crystal, system, method, remark, result
gas-phase reaction CH3C(O)OH + cyclo[OSiH2OSiH2OSiH2OSiH2] → CH3C(O)OSiH2OSiH2OSiH2OSiH2OH, second reactant: a molecular model of a siloxane ring of four Si; surface modeled: silica, PW6B95-D3(BJ)//ωB97X-D3(BJ), not checked against measurements, enthalpy of reaction at 298 K -10.5 kJ mol⁻¹
the gas-phase reaction Ir(acac)3 + H2O → Ir(OH)(acac)2 + Hacac, acac: acetylacetonato, ωB97M-V//PBE0-D3(BJ), not checked against measurements, reaction enthalpy at 298 K 174.0 kJ mol⁻¹; Gibbs energy change on reaction at 298 K and 1 bar 152 kJ mol⁻¹; Gibbs energy change on reaction at 500 K and 1 bar 135 kJ mol⁻¹; Gibbs energy change on reaction at 700 K and 1 bar 118 kJ mol⁻¹
the gas-phase reaction Al(N(CH3)2)2(CH3O) → AlH(N(CH3)2)2 + HCHO, -, ωB97M(2)//PBE0-D3(BJ), not checked against measurements, reaction enthalpy at 298 K 203.4 kJ mol⁻¹
gas-phase reaction AlH(CH3)2 → Al(CH3)2 + H, -, RPBE//PBE0-D3(BJ), not checked against measurements, reaction enthalpy at 298 K 325.3 kJ mol⁻¹
reaction of RhCl₃ with Si₂H₆ to form Rh(SiH₃)Cl₂ and SiH₃Cl in the gas phase, -, r²SCAN-D4//ωB97X-D3(BJ), not checked against measurements; a ground state's spin is unsure, enthalpy of reaction at 298 K -174.2 kJ mol⁻¹
the gas-phase reaction GeF4 + NH3 → GeF3(NH2) + HF, -, PBE0-D3(BJ), not checked against measurements, reaction enthalpy at 298 K 15.9 kJ mol⁻¹; entropy of reaction at 298 K and 1 bar 19 J/(mol K)
ligand-exchange reaction TiF₄ + Al(N(CH₃)₂)3 → Ti(N(CH₃)₂)F₃ + Al(N(CH₃)₂)2F in the gas phase, -, ωB97M-V//ωB97X-D3(BJ), not checked against measurements, enthalpy of reaction at 298 K -31.0 kJ mol⁻¹; molar Gibbs energy change on reaction at 100 °C and a pressure of 1 bar -46.8 kJ mol⁻¹; molar Gibbs energy change on reaction at 200 °C and a pressure of 1 bar -50.8 kJ mol⁻¹; molar Gibbs energy change on reaction at 300 °C and a pressure of 1 bar -54.8 kJ mol⁻¹; molar Gibbs energy change on reaction at 400 °C and a pressure of 1 bar -58.7 kJ mol⁻¹
gas-phase reaction S(NMe2)2 → SH(NMe2) + MeN=CH2, -, ωB97M(2)//PBE0-D3(BJ), not checked against measurements, reaction enthalpy at 298 K 60.7 kJ mol⁻¹